Calculations on a Ca-for-Ga substitution adjacent to a Cl-for-O substitution in β-Ga$_{2}$O$_{3}$ (C2/m, monoclinic) (minimum-energy configuration at every charge state) with HSE06 (remark: the supercell may bias an open shell's anisotropy; not checked against measurements) yield a change in formation energy at a hydrostatic volume change of -1.5% (charge +2, Fermi level at the valence band top) of 336 meV, a change in formation energy at a hydrostatic volume change of +1.5% (charge +2, Fermi level at the valence band top) of -340 meV, a change in formation energy at -2% biaxial strain in the (001) plane (charge +2, Fermi level at the valence band top) of 652 meV, a change in formation energy at +2% biaxial strain in the (001) plane (charge +2, Fermi level at the valence band top) of -547 meV, a change in formation energy at -1% strain under uniaxial stress along [100] (charge +2, Fermi level at the valence band top) of 66 meV and a change in formation energy at +1% strain under uniaxial stress along [100] (charge +2, Fermi level at the valence band top) of -66 meV. With HSE06, we obtain for a Sc-for-Mg substitution adjacent to a Mg vacancy defect in periclase (MgO) (minimum-energy configuration at every charge state) (remark: the supercell may bias an open shell's anisotropy; not checked against measurements) a change in formation energy at a hydrostatic volume change of -1.5% (charge +1, Fermi level at the valence band top) of 82 meV, a change in formation energy at a hydrostatic volume change of +1.5% (charge +1, Fermi level at the valence band top) of -85 meV, a change in formation energy at -2% biaxial strain in the (001) plane in the most favourable orientation (charge +1, Fermi level at the valence band top) of 173 meV, a change in formation energy at +2% biaxial strain in the (001) plane in the most favourable orientation (charge +1, Fermi level at the valence band top) of -139 meV, a change in formation energy at -1% strain under uniaxial stress along [110] in the most favourable orientation (charge +1, Fermi level at the valence band top) of 50 meV and a change in formation energy at +1% strain under uniaxial stress along [110] in the most favourable orientation (charge +1, Fermi level at the valence band top) of 0 meV. With HSE06, we obtain for a N-for-O substitution adjacent to a Sc-for-Hf substitution in monoclinic HfO$_{2}$ (minimum-energy configuration at every charge state) (remark: the supercell may bias an open shell's anisotropy; not checked against measurements) a change in formation energy at a hydrostatic volume change of -1.5% (charge +1, Fermi level at the valence band top) of 35 meV, a change in formation energy at a hydrostatic volume change of +1.5% (charge +1, Fermi level at the valence band top) of -32 meV, a change in formation energy at -2% biaxial strain in the (001) plane (charge +1, Fermi level at the valence band top) of -2 meV, a change in formation energy at +2% biaxial strain in the (001) plane (charge +1, Fermi level at the valence band top) of -95 meV, a change in formation energy at -1% strain under uniaxial stress along [100] (charge +1, Fermi level at the valence band top) of 22 meV and a change in formation energy at +1% strain under uniaxial stress along [100] (charge +1, Fermi level at the valence band top) of -22 meV. Calculations on a Ge-for-Ga substitution adjacent to interstitial N in hexagonal GaN (minimum-energy configuration at every charge state) with HSE06 (remark: the pair may not be bound; not checked against measurements) yield a change in formation energy at a hydrostatic volume change of -1.5% (charge +2, Fermi level at the valence band top) of 243 meV, a change in formation energy at a hydrostatic volume change of +1.5% (charge +2, Fermi level at the valence band top) of -236 meV, a change in formation energy at -2% biaxial strain in the (001) plane (charge +2, Fermi level at the valence band top) of 587 meV, a change in formation energy at +2% biaxial strain in the (001) plane (charge +2, Fermi level at the valence band top) of -297 meV, a change in formation energy at -1% strain under uniaxial stress along [100] in the most favourable orientation (charge +2, Fermi level at the valence band top) of 135 meV and a change in formation energy at +1% strain under uniaxial stress along [100] in the most favourable orientation (charge +2, Fermi level at the valence band top) of -45 meV. Calculations on a Si-on-C antisite defect adjacent to interstitial F in 4H-SiC (P6$_{3}$mc, hexagonal) (minimum-energy configuration at every charge state) with HSE06 (remark: not checked against measurements) yield a change in formation energy at a hydrostatic volume change of -1.5% (charge +1, Fermi level at the valence band top) of 489 meV, a change in formation energy at a hydrostatic volume change of +1.5% (charge +1, Fermi level at the valence band top) of -478 meV, a change in formation energy at -2% biaxial strain in the (001) plane (charge +1, Fermi level at the valence band top) of 1055 meV, a change in formation energy at +2% biaxial strain in the (001) plane (charge +1, Fermi level at the valence band top) of -844 meV, a change in formation energy at -1% strain under uniaxial stress along [100] in the most favourable orientation (charge +1, Fermi level at the valence band top) of 249 meV and a change in formation energy at +1% strain under uniaxial stress along [100] in the most favourable orientation (charge +1, Fermi level at the valence band top) of -169 meV. Calculations on an Ir-for-Sn substitution in cassiterite (SnO$_{2}$) (minimum-energy configuration at every charge state) with HSE06 (remark: the supercell may bias an open shell's anisotropy; not checked against measurements) yield a change in formation energy at a hydrostatic volume change of -1.5% (charge +1, Fermi level at the valence band top) of -102 meV, a change in formation energy at a hydrostatic volume change of +1.5% (charge +1, Fermi level at the valence band top) of 97 meV, a change in formation energy at -2% biaxial strain in the (001) plane (charge +1, Fermi level at the valence band top) of -235 meV, a change in formation energy at +2% biaxial strain in the (001) plane (charge +1, Fermi level at the valence band top) of 194 meV, a change in formation energy at -1% strain under uniaxial stress along [100] (charge +1, Fermi level at the valence band top) of -25 meV and a change in formation energy at +1% strain under uniaxial stress along [100] (charge +1, Fermi level at the valence band top) of 20 meV. With HSE06, we obtain for Na on Ga's site in zinc-blende GaAs (F-43m) (in its lowest form at each charge) a change in formation energy at a hydrostatic volume change of -1.5% (charge -2, Fermi level at the valence band top) of 99 meV, a change in formation energy at a hydrostatic volume change of +1.5% (charge -2, Fermi level at the valence band top) of -101 meV, a change in formation energy at -2% biaxial strain in the (001) plane in the most favourable orientation (charge -2, Fermi level at the valence band top) of -36 meV, a change in formation energy at +2% biaxial strain in the (001) plane in the most favourable orientation (charge -2, Fermi level at the valence band top) of -453 meV, a change in formation energy at -1% strain under uniaxial stress along [110] in the most favourable orientation (charge -2, Fermi level at the valence band top) of -86 meV and a change in formation energy at +1% strain under uniaxial stress along [110] in the most favourable orientation (charge -2, Fermi level at the valence band top) of -110 meV. Calculations on a Mg-for-Zr substitution adjacent to a Ti-for-Zr substitution in baddeleyite (ZrO$_{2}$) (minimum-energy configuration at every charge state) with HSE06 (remark: not checked against measurements) yield a change in formation energy at a hydrostatic volume change of -1.5% (charge -2, Fermi level at the valence band top) of -63 meV, a change in formation energy at a hydrostatic volume change of +1.5% (charge -2, Fermi level at the valence band top) of 85 meV, a change in formation energy at -2% biaxial strain in the (001) plane (charge -2, Fermi level at the valence band top) of -52 meV, a change in formation energy at +2% biaxial strain in the (001) plane (charge -2, Fermi level at the valence band top) of 63 meV, a change in formation energy at -1% strain under uniaxial stress along [100] (charge -2, Fermi level at the valence band top) of 50 meV and a change in formation energy at +1% strain under uniaxial stress along [100] (charge -2, Fermi level at the valence band top) of -45 meV. With HSE06, we obtain for Bi on Zn's site in ZnTe (F-43m) (in its lowest form at each charge) (remark: not checked against measurements) a change in formation energy at a hydrostatic volume change of -1.5% (charge -1, Fermi level at the valence band top) of 132 meV, a change in formation energy at a hydrostatic volume change of +1.5% (charge -1, Fermi level at the valence band top) of -133 meV, a change in formation energy at -2% biaxial strain in the (001) plane in the most favourable orientation (charge -1, Fermi level at the valence band top) of 54 meV, a change in formation energy at +2% biaxial strain in the (001) plane in the most favourable orientation (charge -1, Fermi level at the valence band top) of -300 meV, a change in formation energy at -1% strain under uniaxial stress along [110] in the most favourable orientation (charge -1, Fermi level at the valence band top) of -22 meV and a change in formation energy at +1% strain under uniaxial stress along [110] in the most favourable orientation (charge -1, Fermi level at the valence band top) of -78 meV. Calculations on F on O's site next to Hf on Al's site in alpha-Al2O3 (R-3c) (in its lowest form at each charge) with HSE06 (remark: not checked against measurements) yield a change in formation energy at a hydrostatic volume change of -1.5% (charge 0) of 442 meV, a change in formation energy at a hydrostatic volume change of +1.5% (charge 0) of -435 meV, a change in formation energy at +2% biaxial strain in the (001) plane (charge 0) of -1077 meV, a change in formation energy at -1% strain under uniaxial stress along [100] in the most favourable orientation (charge 0) of 164 meV and a change in formation energy at +1% strain under uniaxial stress along [100] in the most favourable orientation (charge 0) of -202 meV. Calculations on a substitutional Ge dopant adjacent to a substitutional Mg dopant in diamond (C) (minimum-energy configuration at every charge state) with HSE06 yield a change in formation energy at a hydrostatic volume change of -1.5% (charge +1, Fermi level at the valence band top) of 780 meV, a change in formation energy at a hydrostatic volume change of +1.5% (charge +1, Fermi level at the valence band top) of -766 meV, a change in formation energy at -2% biaxial strain in the (001) plane in the most favourable orientation (charge +1, Fermi level at the valence band top) of 1875 meV, a change in formation energy at +2% biaxial strain in the (001) plane in the most favourable orientation (charge +1, Fermi level at the valence band top) of -1675 meV, a change in formation energy at -1% strain under uniaxial stress along [110] in the most favourable orientation (charge +1, Fermi level at the valence band top) of 314 meV and a change in formation energy at +1% strain under uniaxial stress along [110] in the most favourable orientation (charge +1, Fermi level at the valence band top) of -572 meV. Calculations on a La-for-Hf substitution adjacent to a La-for-Zr substitution in ordered Hf$_{0.5}$Zr$_{0.5}$O$_{2}$ (Pc, monoclinic) (ordered alloy, lowest-energy configuration for each charge state) with HSE06 (remark: the pair may not be bound; not checked against measurements) yield a change in formation energy at a hydrostatic volume change of -1.5% (charge -2, Fermi level at the valence band top) of 608 meV, a change in formation energy at a hydrostatic volume change of +1.5% (charge -2, Fermi level at the valence band top) of -577 meV, a change in formation energy at -2% biaxial strain in the (001) plane (charge -2, Fermi level at the valence band top) of 970 meV, a change in formation energy at +2% biaxial strain in the (001) plane (charge -2, Fermi level at the valence band top) of -943 meV, a change in formation energy at -1% strain under uniaxial stress along [100] (charge -2, Fermi level at the valence band top) of 112 meV and a change in formation energy at +1% strain under uniaxial stress along [100] (charge -2, Fermi level at the valence band top) of -109 meV. Calculations on a vanadium-for-Al substitution in zinc-blende AlAs (minimum-energy configuration at every charge state) with HSE06 (remark: not checked against measurements) yield a change in formation energy at a hydrostatic volume change of -1.5% (charge 0) of 18 meV, a change in formation energy at a hydrostatic volume change of +1.5% (charge 0) of -18 meV, a change in formation energy at -2% biaxial strain in the (001) plane in the most favourable orientation (charge 0) of 14 meV, a change in formation energy at +2% biaxial strain in the (001) plane in the most favourable orientation (charge 0) of -33 meV, a change in formation energy at -1% strain under uniaxial stress along [110] in the most favourable orientation (charge 0) of 5 meV and a change in formation energy at +1% strain under uniaxial stress along [110] in the most favourable orientation (charge 0) of -8 meV. Calculations on a Sr-for-La substitution adjacent to interstitial H in hexagonal La$_{2}$O$_{3}$ (P$\bar{3}$m1, trigonal) (minimum-energy configuration at every charge state) with HSE06 (remark: the pair may not be bound; not checked against measurements) yield a change in formation energy at a hydrostatic volume change of -1.5% (charge -2, Fermi level at the valence band top) of 76 meV, a change in formation energy at a hydrostatic volume change of +1.5% (charge -2, Fermi level at the valence band top) of -87 meV, a change in formation energy at -2% biaxial strain in the (001) plane (charge -2, Fermi level at the valence band top) of 190 meV, a change in formation energy at +2% biaxial strain in the (001) plane (charge -2, Fermi level at the valence band top) of -434 meV, a change in formation energy at -1% strain under uniaxial stress along [100] in the most favourable orientation (charge -2, Fermi level at the valence band top) of -54 meV and a change in formation energy at +1% strain under uniaxial stress along [100] in the most favourable orientation (charge -2, Fermi level at the valence band top) of -59 meV. With HSE06, we obtain for Ti on Ga's site in zinc-blende GaSb (F-43m) (in its lowest form at each charge) (remark: not checked against measurements) a change in formation energy at a hydrostatic volume change of -1.5% (charge 0) of 41 meV, a change in formation energy at a hydrostatic volume change of +1.5% (charge 0) of -39 meV, a change in formation energy at -2% biaxial strain in the (001) plane in the most favourable orientation (charge 0) of 8 meV, a change in formation energy at +2% biaxial strain in the (001) plane in the most favourable orientation (charge 0) of -98 meV, a change in formation energy at -1% strain under uniaxial stress along [110] in the most favourable orientation (charge 0) of 3 meV and a change in formation energy at +1% strain under uniaxial stress along [110] in the most favourable orientation (charge 0) of -22 meV. With HSE06, we obtain for a Sc-for-Zn substitution in zinc-blende ZnS (minimum-energy configuration at every charge state) (remark: not checked against measurements) a change in formation energy at a hydrostatic volume change of -1.5% (charge +1, Fermi level at the valence band top) of 91 meV, a change in formation energy at a hydrostatic volume change of +1.5% (charge +1, Fermi level at the valence band top) of -88 meV, a change in formation energy at -2% biaxial strain in the (001) plane in the most favourable orientation (charge +1, Fermi level at the valence band top) of 148 meV, a change in formation energy at +2% biaxial strain in the (001) plane in the most favourable orientation (charge +1, Fermi level at the valence band top) of -10 meV, a change in formation energy at -1% strain under uniaxial stress along [110] in the most favourable orientation (charge +1, Fermi level at the valence band top) of 66 meV and a change in formation energy at +1% strain under uniaxial stress along [110] in the most favourable orientation (charge +1, Fermi level at the valence band top) of -1 meV. With HSE06, we obtain for an Os-for-Ga substitution in CuAu-I ordered In$_{0.5}$Ga$_{0.5}$As (ordered alloy, lowest-energy configuration for each charge state) (remark: not checked against measurements) a change in formation energy at a hydrostatic volume change of -1.5% (charge +1, Fermi level at the valence band top) of -14 meV, a change in formation energy at a hydrostatic volume change of +1.5% (charge +1, Fermi level at the valence band top) of 14 meV, a change in formation energy at -2% biaxial strain in the (001) plane (charge +1, Fermi level at the valence band top) of 40 meV, a change in formation energy at +2% biaxial strain in the (001) plane (charge +1, Fermi level at the valence band top) of 1 meV, a change in formation energy at -1% strain under uniaxial stress along [100] of the tetragonal cell (charge +1, Fermi level at the valence band top) of 48 meV and a change in formation energy at +1% strain under uniaxial stress along [100] of the tetragonal cell (charge +1, Fermi level at the valence band top) of 26 meV. Calculations on Mg on B's site next to Mg on B's site in BN (F-43m) (in its lowest form at each charge) with HSE06 (remark: not checked against measurements) yield a change in formation energy at a hydrostatic volume change of -1.5% (charge -1, Fermi level at the valence band top) of 771 meV, a change in formation energy at a hydrostatic volume change of +1.5% (charge -1, Fermi level at the valence band top) of -757 meV, a change in formation energy at -2% biaxial strain in the (001) plane in the most favourable orientation (charge -1, Fermi level at the valence band top) of 1270 meV, a change in formation energy at +2% biaxial strain in the (001) plane in the most favourable orientation (charge -1, Fermi level at the valence band top) of -1880 meV, a change in formation energy at -1% strain under uniaxial stress along [110] in the most favourable orientation (charge -1, Fermi level at the valence band top) of 188 meV and a change in formation energy at +1% strain under uniaxial stress along [110] in the most favourable orientation (charge -1, Fermi level at the valence band top) of -516 meV. Calculations on a substitutional Pt dopant adjacent to interstitial Li in Si-I (minimum-energy configuration at every charge state) with HSE06 (remark: the spin is unsure) yield a change in formation energy at a hydrostatic volume change of -1.5% (charge -1, Fermi level at the valence band top) of 42 meV, a change in formation energy at a hydrostatic volume change of +1.5% (charge -1, Fermi level at the valence band top) of -42 meV, a change in formation energy at -1% strain under uniaxial stress along [110] in the most favourable orientation (charge -1, Fermi level at the valence band top) of -85 meV and a change in formation energy at +1% strain under uniaxial stress along [110] in the most favourable orientation (charge -1, Fermi level at the valence band top) of -118 meV. With HSE06, we obtain for Cd on In's site next to a vacancy of P in zinc-blende InP (F-43m) (in its lowest form at each charge) a change in formation energy at a hydrostatic volume change of -1.5% (charge +2, Fermi level at the valence band top) of 152 meV, a change in formation energy at a hydrostatic volume change of +1.5% (charge +2, Fermi level at the valence band top) of -155 meV, a change in formation energy at -2% biaxial strain in the (001) plane in the most favourable orientation (charge +2, Fermi level at the valence band top) of 300 meV, a change in formation energy at +2% biaxial strain in the (001) plane in the most favourable orientation (charge +2, Fermi level at the valence band top) of 30 meV, a change in formation energy at -1% strain under uniaxial stress along [110] in the most favourable orientation (charge +2, Fermi level at the valence band top) of 136 meV and a change in formation energy at +1% strain under uniaxial stress along [110] in the most favourable orientation (charge +2, Fermi level at the valence band top) of 4 meV. Calculations on an Al-for-Y substitution adjacent to interstitial O in cubic Y$_{2}$O$_{3}$ (minimum-energy configuration at every charge state) with HSE06 (remark: not checked against measurements) yield a change in formation energy at a hydrostatic volume change of -1.5% (charge 0) of -100 meV, a change in formation energy at a hydrostatic volume change of +1.5% (charge 0) of 92 meV, a change in formation energy at -2% biaxial strain in the (001) plane in the most favourable orientation (charge 0) of -177 meV, a change in formation energy at -1% strain under uniaxial stress along [110] in the most favourable orientation (charge 0) of -55 meV and a change in formation energy at +1% strain under uniaxial stress along [110] in the most favourable orientation (charge 0) of -4 meV. With HSE06, we obtain for a C-for-N substitution adjacent to a Ca-for-Al substitution in wurtzite AlN (P6$_{3}$mc, hexagonal) (minimum-energy configuration at every charge state) (remark: not checked against measurements) a change in formation energy at a hydrostatic volume change of -1.5% (charge -1, Fermi level at the valence band top) of 316 meV, a change in formation energy at a hydrostatic volume change of +1.5% (charge -1, Fermi level at the valence band top) of -312 meV, a change in formation energy at -2% biaxial strain in the (001) plane (charge -1, Fermi level at the valence band top) of 983 meV, a change in formation energy at +2% biaxial strain in the (001) plane (charge -1, Fermi level at the valence band top) of -1023 meV, a change in formation energy at -1% strain under uniaxial stress along [100] in the most favourable orientation (charge -1, Fermi level at the valence band top) of 179 meV and a change in formation energy at +1% strain under uniaxial stress along [100] in the most favourable orientation (charge -1, Fermi level at the valence band top) of -186 meV. Calculations on a Cl-for-O substitution adjacent to a Mg-for-Cu substitution in copper oxide (Cu$_{2}$O) (Pn$\bar{3}$m, cubic) (minimum-energy configuration at every charge state) with HSE06 (remark: the supercell may bias an open shell's anisotropy; not checked against measurements) yield a change in formation energy at a hydrostatic volume change of -1.5% (charge -1, Fermi level at the valence band top) of -54 meV, a change in formation energy at a hydrostatic volume change of +1.5% (charge -1, Fermi level at the valence band top) of 17 meV, a change in formation energy at -2% biaxial strain in the (001) plane in the most favourable orientation (charge -1, Fermi level at the valence band top) of -213 meV, a change in formation energy at +2% biaxial strain in the (001) plane in the most favourable orientation (charge -1, Fermi level at the valence band top) of -312 meV, a change in formation energy at -1% strain under uniaxial stress along [110] in the most favourable orientation (charge -1, Fermi level at the valence band top) of -66 meV and a change in formation energy at +1% strain under uniaxial stress along [110] in the most favourable orientation (charge -1, Fermi level at the valence band top) of -77 meV. With HSE06, we obtain for a Ru-for-Ga substitution in cubic GaP (minimum-energy configuration at every charge state) (remark: not checked against measurements) a change in formation energy at a hydrostatic volume change of -1.5% (charge 0) of -38 meV, a change in formation energy at a hydrostatic volume change of +1.5% (charge 0) of 37 meV, a change in formation energy at -2% biaxial strain in the (001) plane in the most favourable orientation (charge 0) of -144 meV, a change in formation energy at +2% biaxial strain in the (001) plane in the most favourable orientation (charge 0) of -19 meV, a change in formation energy at -1% strain under uniaxial stress along [110] in the most favourable orientation (charge 0) of -31 meV and a change in formation energy at +1% strain under uniaxial stress along [110] in the most favourable orientation (charge 0) of -39 meV. With HSE06, we obtain for Si on N's site next to Si on N's site in beta-Si3N4 (P63/m) (in its lowest form at each charge) (remark: not checked against measurements) a change in formation energy at a hydrostatic volume change of -1.5% (charge 0) of 773 meV, a change in formation energy at a hydrostatic volume change of +1.5% (charge 0) of -768 meV, a change in formation energy at -2% biaxial strain in the (001) plane (charge 0) of 2293 meV, a change in formation energy at +2% biaxial strain in the (001) plane (charge 0) of -2396 meV, a change in formation energy at -1% strain under uniaxial stress along [100] in the most favourable orientation (charge 0) of 332 meV and a change in formation energy at +1% strain under uniaxial stress along [100] in the most favourable orientation (charge 0) of -347 meV. Calculations on a Li-for-Zn substitution in zinc-blende ZnSe (F$\bar{4}$3m, cubic) (minimum-energy configuration at every charge state) with HSE06 (remark: not checked against measurements) yield a change in formation energy at a hydrostatic volume change of -1.5% (charge -1, Fermi level at the valence band top) of -10 meV, a change in formation energy at a hydrostatic volume change of +1.5% (charge -1, Fermi level at the valence band top) of 4 meV, a change in formation energy at -2% biaxial strain in the (001) plane (charge -1, Fermi level at the valence band top) of -77 meV, a change in formation energy at +2% biaxial strain in the (001) plane (charge -1, Fermi level at the valence band top) of -99 meV, a change in formation energy at -1% strain under uniaxial stress along [110] (charge -1, Fermi level at the valence band top) of -48 meV and a change in formation energy at +1% strain under uniaxial stress along [110] (charge -1, Fermi level at the valence band top) of -25 meV. With HSE06, we obtain for a F-for-O substitution adjacent to a Si vacancy defect in zircon-type ZrSiO$_{4}$ (minimum-energy configuration at every charge state) (remark: the supercell may bias an open shell's anisotropy; not checked against measurements) a change in formation energy at a hydrostatic volume change of -1.5% (charge 0) of 60 meV, a change in formation energy at a hydrostatic volume change of +1.5% (charge 0) of -86 meV, a change in formation energy at -2% biaxial strain in the (001) plane (charge 0) of 84 meV, a change in formation energy at +2% biaxial strain in the (001) plane (charge 0) of -212 meV, a change in formation energy at -1% strain under uniaxial stress along [100] in the most favourable orientation (charge 0) of -12 meV and a change in formation energy at +1% strain under uniaxial stress along [100] in the most favourable orientation (charge 0) of -89 meV. With HSE06, we obtain for a F-for-O substitution adjacent to an O vacancy defect in bromellite (BeO) (minimum-energy configuration at every charge state) (remark: not checked against measurements) a change in formation energy at a hydrostatic volume change of -1.5% (charge 0) of 32 meV, a change in formation energy at a hydrostatic volume change of +1.5% (charge 0) of -40 meV, a change in formation energy at +2% biaxial strain in the (001) plane (charge 0) of -166 meV, a change in formation energy at -1% strain under uniaxial stress along [100] in the most favourable orientation (charge 0) of -43 meV and a change in formation energy at +1% strain under uniaxial stress along [100] in the most favourable orientation (charge 0) of -73 meV. Calculations on a N-for-O substitution adjacent to a Si-for-Al substitution in rhombohedral perovskite AlLaO$_{3}$ (minimum-energy configuration at every charge state) with HSE06 (remark: rough, as the host's stress is far from linear; the supercell may bias an open shell's anisotropy; not checked against measurements) yield a change in formation energy at a hydrostatic volume change of -1.5% (charge +1, Fermi level at the valence band top) of -45 meV, a change in formation energy at a hydrostatic volume change of +1.5% (charge +1, Fermi level at the valence band top) of 43 meV, a change in formation energy at +2% biaxial strain in the (001) plane (charge +1, Fermi level at the valence band top) of 174 meV, a change in formation energy at -1% strain under uniaxial stress along [100] in the most favourable orientation (charge +1, Fermi level at the valence band top) of 32 meV and a change in formation energy at +1% strain under uniaxial stress along [100] in the most favourable orientation (charge +1, Fermi level at the valence band top) of 16 meV. Calculations on a Na-for-Zn substitution adjacent to a S-for-O substitution in wurtzite ZnO (P6$_{3}$mc, hexagonal) (minimum-energy configuration at every charge state) with HSE06 (remark: not checked against measurements) yield a change in formation energy at a hydrostatic volume change of -1.5% (charge +1, Fermi level at the valence band top) of 251 meV, a change in formation energy at a hydrostatic volume change of +1.5% (charge +1, Fermi level at the valence band top) of -259 meV, a change in formation energy at -2% biaxial strain in the (001) plane (charge +1, Fermi level at the valence band top) of 233 meV, a change in formation energy at +2% biaxial strain in the (001) plane (charge +1, Fermi level at the valence band top) of -333 meV, a change in formation energy at -1% strain under uniaxial stress along [100] in the most favourable orientation (charge +1, Fermi level at the valence band top) of -15 meV and a change in formation energy at +1% strain under uniaxial stress along [100] in the most favourable orientation (charge +1, Fermi level at the valence band top) of -72 meV. Calculations on a vanadium-for-Si substitution in Si$_{2}$N$_{2}$O (Cmc2$_{1}$, orthorhombic) (minimum-energy configuration at every charge state) with HSE06 (remark: the supercell may bias an open shell's anisotropy; not checked against measurements) yield a change in formation energy at a hydrostatic volume change of -1.5% (charge 0) of 83 meV, a change in formation energy at a hydrostatic volume change of +1.5% (charge 0) of -94 meV, a change in formation energy at -2% biaxial strain in the (001) plane (charge 0) of 181 meV, a change in formation energy at +2% biaxial strain in the (001) plane (charge 0) of -288 meV, a change in formation energy at -1% strain under uniaxial stress along [100] (charge 0) of 65 meV and a change in formation energy at +1% strain under uniaxial stress along [100] (charge 0) of -71 meV. With HSE06, we obtain for a Hf-for-Si substitution adjacent to a N-for-O substitution in low quartz (SiO$_{2}$) (minimum-energy configuration at every charge state) (remark: the pair may not be bound; the supercell may bias an open shell's anisotropy; not checked against measurements) a change in formation energy at a hydrostatic volume change of -1.5% (charge 0) of 80 meV, a change in formation energy at a hydrostatic volume change of +1.5% (charge 0) of -75 meV, a change in formation energy at -2% biaxial strain in the (001) plane (charge 0) of 212 meV, a change in formation energy at +2% biaxial strain in the (001) plane (charge 0) of -191 meV, a change in formation energy at -1% strain under uniaxial stress along [100] in the most favourable orientation (charge 0) of -9 meV and a change in formation energy at +1% strain under uniaxial stress along [100] in the most favourable orientation (charge 0) of -83 meV.